a free-standing (100) film of 8 cation layers cut from tetragonal (P42/nmc) ZrO2 (indexed on a 3.6 × 3.6 × 5.2 Å cell, with 3 HF taken up on each face per 37 Å² cell) was studied in PBEsol on r²SCAN+rVV10 geometries (remark: not checked against measurements; it may have no barrier to the lower form; rough, as the bare film leaves this phase; only metastable), where its E_ads per HF on the clean slab (negative if exothermic) equals -1.554 eV.